Simulation summary

We ran MACE-MPA-0 (machine-learned potential) on Hg1 Mn1 Te2 [P-4m2] (biaxially strained by -1.5% in the (001) plane) and found that its volume is 34 Å^3/atom.
We ran MACE-MPA-0 (machine-learned potential) on Mg4 Pb1 Se5 [Imm2] and found that its bulk modulus is 40 GPa.
When GaIn2BBi4 [P3m1] is calculated with PET-OMat-S (machine-learned potential), the bulk modulus is 36 GPa.
When a sheet of MnBiScTe4 is calculated with PBE (remark: doubtful), the E_vac − E_VBM is 5.4 eV.
When Ge4 Se1 Sn1 Te4 [P4mm] is calculated with LAK (remark: doubtful), the density of states within about 0.2 eV of the Fermi energy is 0.356 states/eV per atom.
We ran PBE on a 2D sheet of Bi2 Te4 Zn1 and found that its calculated band gap E_g is 0.6 eV.
We ran HSE06@PBE on Li1 Na1 Nb2 O6 [R3] and found that its calculated lowest direct band-gap energy E_dir is 6.001 eV.
When Ca1 Ge2 Hf1 Mg1 [Cmmm] (biaxially strained by -2% in the (001) plane) is calculated with PBE, the density of states within about 0.2 eV of the Fermi energy is 0.287 states/eV per atom, the strain-induced change in total energy is 7.889 meV per atom and the mean in-plane stress (negative in compression) is -3.063 GPa.
We ran r2SCAN on Ge1 Sb2 Sn1 Te5 [Cm] (+1% [001] uniaxial strain) and found that its strain-induced change in total energy is 0.307 meV per atom and its uniaxial stress σ (positive in tension) is 0.330 GPa.
When W2SSe3 [P-3m1] (P-3m1 order with 5% unlike pairs) is calculated with PBE+D3(BJ), the total energy with respect to the P3m1-ordered phase is 1.235 meV per atom.
We ran SCAN on Pd4GeSi3 [P21] (remark: doubtful: it includes the strain energy of another functional's geometry) and found that its formation enthalpy is -0.6 eV/atom.
We ran PBE on FeRh2Pd [P4mm] (on the lattice of FeCo2Pd) and found that its average nearest-neighbor distance is 2.537 Å and its mean distance d_avg of the 12 nearest atoms from the Rh site is 2.612 Å.
When Ba1 Ca1 O6 Ru2 [Amm2] is calculated with SevenNet-0 (machine-learned potential), the minimum optical phonon frequency ω_min at the Γ point (imaginary modes negative) is -66.75 cm^-1.
We ran HSE06@PBE on a 2D sheet of O4 Pb1 Sn3 and found that its calculated band gap E_g is 3.4 eV.
We ran PBE on La1 O8 Si2 Ta1 [I-4m2] (remark: doubtful) and found that its reciprocal of the direction-averaged inverse hole effective mass is 1.413 mₑ.
When Hf2 O8 Si1 Sn1 [I-4m2] (biaxially strained by +3% in the (100) plane) is calculated with PBEsol, the strain-induced change in total energy is 22.57 meV per atom and the mean in-plane stress (negative in compression) is 9.703 GPa.
We ran GFN1-xTB (tight binding) on C1 N1 Ti2 [Pmm2] (biaxially strained by +1.2% in the (100) plane) and found that its volume is 10 Å^3/atom.
When Pt1 Si2 Ti1 [P21/m] (biaxially strained by +0.75% in the (001) plane) is calculated with PBEsol, the density of states within about 0.2 eV of the Fermi energy is 0.325 states/eV per atom, the strain-induced change in total energy is 1.190 meV per atom and the mean in-plane stress (negative in compression) is 1.721 GPa.
When Nb1 P1 S4 [I-4] (biaxially strained by -1% in the (001) plane) is calculated with PBE, the minimum optical phonon frequency ω_min at the Γ point (imaginary modes negative) is 96.36 cm^-1.
When a 2D sheet of Br3 In1 is calculated with PBE0@PBE, the calculated lowest direct band-gap energy E_dir is 4.998 eV.
When Co1 Li6 Mn1 N4 [I222] ((001)-plane biaxial strain: +1.5%, cell clamped out of plane) is calculated with PET-OMat-S (machine-learned potential), the strain-induced change in total energy is 3.171 meV per atom and the mean in-plane stress (negative in compression) is 3.643 GPa.
When zinc-blende ZnTe (biaxially strained by +2% in the (001) plane) is calculated with PBEsol, the calculated band gap E_g is 1.1 eV. Measurements on unstrained ZnTe (zincblende, F-43m) find a band gap of 2.3 eV.
We ran PBEsol on a 2D sheet of Cu1 O1 (remark: doubtful) and found that its density of states within about 0.2 eV of the Fermi energy is 0.576 states/eV per atom.
We ran PET-OMat-S (machine-learned potential) on CaF2-type CoSi2 and found that its minimum optical phonon frequency ω_min at the Γ point (imaginary modes negative) is 319.4 cm^-1.